Calculations on ZrFeSi (Pnma) with DFT (r2SCAN) yield a K<sub>0</sub> of 152 GPa.
With r2SCAN+rVV10, we obtain for minrecordite (CaZn(CO<sub>3</sub>)<sub>2</sub>) a K<sub>0</sub> of 110 GPa.
Calculations on Hg1 Li2 Se4 Sn1 (No. 121) with DFT (r2SCAN) yield a K<sub>0</sub> of 34 GPa.
With DFT (r2SCAN), we obtain for Al3 P3 Si2 (No. 160) a K<sub>0</sub> of 88 GPa.
With DFT (PBEsol), we obtain for MnFe2Co3 (P4/mmm) a K<sub>0</sub> of 215 GPa.
With DFT (r2SCAN), we obtain for LaBi2O4Br (P21/c) a K<sub>0</sub> of 57 GPa.
With DFT (r2SCAN), we obtain for N1 V3 Zn2 (No. 213) a K<sub>0</sub> of 210 GPa.
With DFT (r2SCAN), we obtain for Bi2 Pt1 Zr6 (No. 189) a K<sub>0</sub> of 117 GPa.